Simulation summary

We ran MACE-MPA-0 (machine-learned potential) on a Ta atom occupying a Sn lattice site in rock salt SnSe (space group Fm-3m, cubic) (site fraction 1/16) and found that its substitution energy is 0.7 eV.

When Bi substituting for Mg (site 1 of 3) in Mg3CdZn2S6 (space group Cm) (1 in 9) is calculated with DFT (PBEsol), the substitution energy is 3.9 eV.

We ran r2SCAN meta-GGA on a Ge atom occupying an In lattice site (site 1 of 4) in Ga3In4Sb7 (space group Cm, monoclinic) (site fraction 1/12) (remark: doubtful) and found that its substitution energy is 1.0 eV.

We ran r2SCAN+SOC on Sn substituting for As in La2Pd2PAsO2 (space group P4mm) (1 in 4) (remark: doubtful: it includes the strain energy of another functional's geometry) and found that its substitution energy is 0.3 eV.

We ran r2SCAN+rVV10 on a Nb atom occupying a Sb lattice site in SnSb2Te4 (space group R-3m, rhombohedral) (site fraction 1/8) and found that its substitution energy is -0.3 eV.

We ran HSE06 hybrid DFT on a Hg atom occupying a Zn lattice site (site 2 of 3) in Zn9Mg2Ca (space group C2/m, monoclinic) (site fraction 1/27) and found that its substitution energy is 0.1 eV.

When Ca substituting for Sn in Sn2TiO4 (space group P42/mbc) (1 in 8) is calculated with DFT-LDA (remark: doubtful: it includes the strain energy of another functional's geometry), the substitution energy is -3.4 eV.

When an As atom occupying a Ge lattice site (4-fold site) in Au2SrGe2 (space group Cmme, orthorhombic) (site fraction 1/12) is calculated with DFT (PBEsol) (remark: doubtful), the substitution energy is 0.0 eV.

When a Rh atom occupying a S lattice site (site 1 of 3) in V5S8 (space group C2/m, monoclinic) (site fraction 1/16) is calculated with TM (remark: doubtful: it includes the strain energy of another functional's geometry), the substitution energy is 3.3 eV.

We ran HSE06 hybrid DFT on a Ga atom occupying a Cd lattice site in InCdSbSe (space group R3m, rhombohedral) (site fraction 1/7) (remark: doubtful: it includes the strain energy of another functional's geometry) and found that its substitution energy is 1.2 eV.

We ran r2SCAN meta-GGA on S substituting for Se (site 1 of 3) in Cd5HgSe3Te3 (space group P3m1) (1 in 9) and found that its substitution energy is 0.0 eV.

We ran r2SCAN meta-GGA on a Cr atom occupying a vanadium lattice site in VTiZr2N4 (space group R3m, rhombohedral) (site fraction 1/4) (remark: doubtful: the cells may be in different spin or electronic states, so their differences needn't come from the stated change) and found that its substitution energy is 0.0 eV.

We ran r2SCAN meta-GGA on a La atom occupying a Ba lattice site in BaN6 (space group P2_1/m, monoclinic) (site fraction 1/4) and found that its substitution energy is 1.3 eV.

When an Al atom occupying a Si lattice site in V3C2Si (space group P6_3/mmc, hexagonal) (site fraction 1/8) is calculated with HSE06 hybrid DFT (remark: doubtful: it includes the strain energy of another functional's geometry), the substitution energy is -0.4 eV.

When a Ta atom occupying a Nb lattice site in AlFeMnNb (space group F-43m, cubic) (site fraction 1/8) is calculated with mBEEF (remark: doubtful: it includes the strain energy of another functional's geometry), the substitution energy is 0.1 eV.

We ran optPBE-vdW on a Hf atom occupying a Ta lattice site in Nb2TaGe6 (space group C222, orthorhombic) (site fraction 1/4) (remark: doubtful: it includes the strain energy of another functional's geometry) and found that its substitution energy is -0.8 eV.